Simulation summary

compound & symmetry & system & theory & average nearest-neighbor outward relaxation at the defect site [Å] & maximum atomic displacement in the host lattice [Å] \\
\hline
AuCu3Sn4 & C2, #5 & neutral point defect Sn_Au, 32-atom cell & DFT-LDA & 0.095 & 0.169 \\
GaAlN2 & Pmc21 & neutral Ga vacancy, 32-atom cell & DFT (PBE) & 0.184 & 0.206 \\
Mo2SSeTe2 & P3m1, #156 & neutral point defect Te_S, 24-atom cell & PBE+D3(BJ) & 0.091 & 0.092 \\
GeSi2 & C2/m, #12 & neutral point defect V_Si (site 4 of 4), 36-atom cell & DFT (PBE) & -0.155 & 0.284 \\